r2SCAN meta-GGA gives Sc3CuAl3Si2 (P-62m) a mean imaginary dielectric constant ε₂ due to interband transitions at wavelengths of 800 to 2500 nm of 27.
r2SCAN meta-GGA gives Cu₅Pt₆Si (Cmmm, no. 65) a mean imaginary dielectric constant ε₂ due to interband transitions at wavelengths of 800 to 2500 nm of 29.
r2SCAN meta-GGA predicts that Ir₂TiZrLa₂ (Ibam, no. 72) has a mean imaginary dielectric constant ε₂ due to interband transitions at wavelengths of 800 to 2500 nm of 29.
r2SCAN meta-GGA gives Mo₂Ti (I4/mmm, no. 139) a mean imaginary dielectric constant ε₂ due to interband transitions at wavelengths of 800 to 2500 nm of 41.
r2SCAN meta-GGA predicts that Hf₆P₂S (C2/m, no. 12) has a mean imaginary dielectric constant ε₂ due to interband transitions at wavelengths of 800 to 2500 nm of 34.
r2SCAN meta-GGA gives Au₆PtSc₂ (C2/m, no. 12) a mean imaginary dielectric constant ε₂ due to interband transitions at wavelengths of 800 to 2500 nm of 30.
r2SCAN meta-GGA predicts that Ga₂PdLa₆ (P-62m, no. 189) has a mean imaginary dielectric constant ε₂ due to interband transitions at wavelengths of 800 to 2500 nm of 54.
r2SCAN meta-GGA predicts that Ba2SmCu3O7 (Pmmm) has a mean imaginary dielectric constant ε₂ due to interband transitions at wavelengths of 800 to 2500 nm of 6.8.